DFT results

| Crystal | Symmetry | Method | Result | measured |
|---|---|---|---|---|
| manganese tin selenide Mn3Sn2Se2 | R-3m | DFT (r2SCAN) | bare Drude plasma energy 3.58 eV; lowest plasmon energy 16.83 eV; solar absorptance αs (opaque) 48 %; visible light transmittance of a 10 nm film 31 %; average interband ε₂ between 800 and 2500 nm 26 | - |
| Ba-Pt-Al compound Ba2Pt9Al16 | Immm | DFT (r2SCAN) | bare Drude plasma energy 4.22 eV; smallest eigenvalue of the unscreened plasma frequency tensor 2.18 eV; lowest plasmon energy 16.48 eV; negative of the ratio of the real to the imaginary part of the permittivity at 633 nm 0.47; solar absorptance αs (opaque) 39 %; visible light transmittance of a 10 nm film 38 % | - |
| Eu3Ta2N6 | I4/mmm | DFT (r2SCAN) | bare Drude plasma energy 1.37 eV; smallest eigenvalue of the unscreened plasma frequency tensor 0.57 eV; lowest plasmon energy 13.66 eV; solar absorptance αs (opaque) 73 %; visible light transmittance of a 10 nm film 57 %; hyperbolic spectral bandwidth Δ(ħω) 0.00 eV | - |
| Gd2Pt | Pnma | DFT (r2SCAN) | bare Drude plasma energy 2.78 eV; smallest eigenvalue of the unscreened plasma frequency tensor 2.29 eV; lowest plasmon energy 12.64 eV; negative of the ratio of the real to the imaginary part of the permittivity at 633 nm 0.14; solar absorptance αs (opaque) 48 %; visible light transmittance of a 10 nm film 35 % | - |
| AgAlSbS4 | Imma | DFT (r2SCAN) | bare Drude plasma energy 2.35 eV; smallest eigenvalue of the unscreened plasma frequency tensor 1.94 eV; lowest plasmon energy 0.87 eV; extent of the optically clear region above the plasmon energy 0.10 eV; solar absorptance αs (opaque) 74 %; visible light transmittance of a 10 nm film 70 % | - |
| Ti-Ni-Pd compound Ti8NiPd3 | P4/mmm | DFT (r2SCAN) | bare Drude plasma energy 4.17 eV; smallest eigenvalue of the unscreened plasma frequency tensor 3.17 eV; lowest plasmon energy 11.23 eV; negative of the ratio of the real to the imaginary part of the permittivity at 633 nm 0.19; solar absorptance αs (opaque) 39 %; visible light transmittance of a 10 nm film 19 % | - |
| Mg-Au compound Mg3Au7 | C2/m | DFT (r2SCAN) | bare Drude plasma energy 7.01 eV; smallest eigenvalue of the unscreened plasma frequency tensor 6.38 eV; negative of the ratio of the real to the imaginary part of the permittivity at 633 nm 1.5; solar absorptance αs (opaque) 20 %; visible light transmittance of a 10 nm film 33 %; hyperbolic spectral bandwidth Δ(ħω) 0.00 eV | - |
| lanthanum ruthenium antimonide LaRuSb2 | P4/nmm | r2SCAN+rVV10 | bare Drude plasma energy 3.93 eV; smallest eigenvalue of the unscreened plasma frequency tensor 2.17 eV; lowest plasmon energy 15.46 eV; negative of the ratio of the real to the imaginary part of the permittivity at 633 nm 0.36; solar absorptance αs (opaque) 44 %; visible light transmittance of a 10 nm film 36 % | - |
| calcium bismuth oxide Ca2BiO4 | Pbam | DFT (r2SCAN) | bare Drude plasma energy 1.88 eV; smallest eigenvalue of the unscreened plasma frequency tensor 1.41 eV; lowest plasmon energy 1.10 eV; interband absorption onset energy 2.45 eV; extent of the optically clear region above the plasmon energy 1.35 eV; solar absorptance αs (opaque) 82 % | - |
| silver | Im-3m | DFT (r2SCAN) | bare Drude plasma energy 9.38 eV; interband absorption onset energy 3.04 eV; negative of the ratio of the real to the imaginary part of the permittivity at 633 nm 15; solar absorptance αs (opaque) 6 %; visible light transmittance of a 10 nm film 59 %; average interband ε₂ between 800 and 2500 nm 0.00 | Ag (phase not stated): plasma energy 9.01 eV (Drude fit to measurements, epsilon infinity taken as 1) |
| Y6RhP2S3 | C2/m | DFT (r2SCAN) | bare Drude plasma energy 2.41 eV; smallest eigenvalue of the unscreened plasma frequency tensor 1.81 eV; lowest plasmon energy 16.39 eV; solar absorptance αs (opaque) 59 %; visible light transmittance of a 10 nm film 49 %; hyperbolic spectral bandwidth Δ(ħω) 0.00 eV | - |
| Mg-Ag compound Mg3Ag5 | Cmmm | DFT (r2SCAN) | bare Drude plasma energy 8.27 eV; lowest plasmon energy 7.84 eV; negative of the ratio of the real to the imaginary part of the permittivity at 633 nm 2.1; solar absorptance αs (opaque) 15 %; visible light transmittance of a 10 nm film 36 %; hyperbolic spectral bandwidth Δ(ħω) 0.00 eV | - |
| Ti5Ta2Co2Zn | P4/mbm | DFT (r2SCAN) | bare Drude plasma energy 3.02 eV; smallest eigenvalue of the unscreened plasma frequency tensor 1.50 eV; lowest plasmon energy 16.57 eV; solar absorptance αs (opaque) 41 %; visible light transmittance of a 10 nm film 19 %; hyperbolic spectral bandwidth Δ(ħω) 0.00 eV | - |
| barium zinc nitride Ba2ZnN | Pnma | r2SCAN+rVV10 | bare Drude plasma energy 1.94 eV; smallest eigenvalue of the unscreened plasma frequency tensor 1.73 eV; lowest plasmon energy 1.49 eV; extent of the optically clear region above the plasmon energy 0.00 eV; solar absorptance αs (opaque) 66 %; visible light transmittance of a 10 nm film 54 % | - |
| Ca-Rh-In compound CaRhIn | Pnma | DFT (r2SCAN) | bare Drude plasma energy 4.35 eV; smallest eigenvalue of the unscreened plasma frequency tensor 4.03 eV; lowest plasmon energy 10.83 eV; negative of the ratio of the real to the imaginary part of the permittivity at 633 nm 0.51; solar absorptance αs (opaque) 37 %; visible light transmittance of a 10 nm film 29 % | - |
| Ca-Au-In compound CaAu5In | I-4m2 | DFT (r2SCAN) | bare Drude plasma energy 4.91 eV; smallest eigenvalue of the unscreened plasma frequency tensor 4.62 eV; negative of the ratio of the real to the imaginary part of the permittivity at 633 nm 0.51; solar absorptance αs (opaque) 31 %; visible light transmittance of a 10 nm film 28 %; hyperbolic spectral bandwidth Δ(ħω) 0.00 eV | - |
| BiTh2N2 | I4/mmm | DFT (r2SCAN) | bare Drude plasma energy 4.02 eV; smallest eigenvalue of the unscreened plasma frequency tensor 0.29 eV; lowest plasmon energy 1.71 eV; extent of the optically clear region above the plasmon energy 0.66 eV; solar absorptance αs (opaque) 57 %; visible light transmittance of a 10 nm film 79 % | - |
| Zr-Ni-Au-Al compound Zr2Ni3AuAl2 | P3m1 | DFT (r2SCAN) | bare Drude plasma energy 3.35 eV; smallest eigenvalue of the unscreened plasma frequency tensor 1.71 eV; lowest plasmon energy 15.04 eV; solar absorptance αs (opaque) 49 %; visible light transmittance of a 10 nm film 23 %; hyperbolic spectral bandwidth Δ(ħω) 0.00 eV | - |
| LaCoRuB2 | I-4m2 | DFT (r2SCAN) | bare Drude plasma energy 2.80 eV; smallest eigenvalue of the unscreened plasma frequency tensor 2.69 eV; lowest plasmon energy 13.44 eV; solar absorptance αs (opaque) 53 %; visible light transmittance of a 10 nm film 28 %; hyperbolic spectral bandwidth Δ(ħω) 0.00 eV | - |
| Zr2Ru5GaB2 | P4/mbm | DFT (r2SCAN) | bare Drude plasma energy 3.49 eV; smallest eigenvalue of the unscreened plasma frequency tensor 2.67 eV; lowest plasmon energy 14.33 eV; solar absorptance αs (opaque) 48 %; visible light transmittance of a 10 nm film 24 %; hyperbolic spectral bandwidth Δ(ħω) 0.00 eV | - |
| Nb-Rh-Ir-In compound NbRhIrIn | I-4m2 | DFT (r2SCAN) | bare Drude plasma energy 2.73 eV; smallest eigenvalue of the unscreened plasma frequency tensor 1.90 eV; lowest plasmon energy 13.40 eV; solar absorptance αs (opaque) 45 %; visible light transmittance of a 10 nm film 15 %; hyperbolic spectral bandwidth Δ(ħω) 0.00 eV | - |
| calcium aluminum antimonide Ca6Al2Sb | Immm | DFT (r2SCAN) | bare Drude plasma energy 1.83 eV; smallest eigenvalue of the unscreened plasma frequency tensor 1.45 eV; lowest plasmon energy 10.88 eV; negative of the ratio of the real to the imaginary part of the permittivity at 633 nm 0.00; solar absorptance αs (opaque) 48 %; visible light transmittance of a 10 nm film 35 % | - |
| Zr-Ni-Bi compound Zr6NiBi2 | P-62m | DFT (r2SCAN) | bare Drude plasma energy 3.02 eV; smallest eigenvalue of the unscreened plasma frequency tensor 1.65 eV; lowest plasmon energy 16.72 eV; solar absorptance αs (opaque) 46 %; visible light transmittance of a 10 nm film 25 %; hyperbolic spectral bandwidth Δ(ħω) 0.00 eV | - |
| zirconium iridium silicide Zr3Ir2Si3 | Cmcm | DFT (r2SCAN) | bare Drude plasma energy 3.21 eV; smallest eigenvalue of the unscreened plasma frequency tensor 3.13 eV; lowest plasmon energy 19.87 eV; solar absorptance αs (opaque) 50 %; visible light transmittance of a 10 nm film 25 %; hyperbolic spectral bandwidth Δ(ħω) 0.00 eV | - |